Computed values

1. CsAgNiCl6 [P312]: r²SCAN+U+rVV10 energy of formation -0.98 eV/atom
2. CuNa3As3 [C2/m]: r²SCAN energy of formation -0.43 eV/atom
3. RhLaGe2 [Immm]: r²SCAN energy of formation -0.89 eV/atom
4. ErTb2K3O6 [C2/m]: r²SCAN energy of formation -3.03 eV/atom
5. RuCoMo2 [I4/mmm]: r²SCAN energy of formation 0.12 eV/atom
6. Ba2Sr4Sb3O2 [I4/mmm]: r²SCAN+rVV10 energy of formation -1.88 eV/atom
7. Zn6CuPtBa2 [R-3m]: r²SCAN energy of formation -0.35 eV/atom
8. tetragonal ErSi2: r²SCAN energy of formation -0.54 eV/atom
9. Fr3NaLi2B2O6 [P-1]: r²SCAN energy of formation -2.17 eV/atom
10. ZnRu3La2 [R-3m]: r²SCAN energy of formation -0.23 eV/atom
11. RaCuOsO5 [C2/c]: r²SCAN+U energy of formation -1.61 eV/atom
12. RhDy2Si3 [P63/mmc]: r²SCAN energy of formation -1.01 eV/atom
13. CsNpF4 [Pnma]: r²SCAN+U energy of formation -3.78 eV/atom
14. PbBaF4 [P4/mmm]: r²SCAN energy of formation -3.36 eV/atom
15. Ni8MnLa3 [R3m]: r²SCAN energy of formation -0.23 eV/atom
16. Rb3CeF6 [P21/c]: r²SCAN+U energy of formation -3.53 eV/atom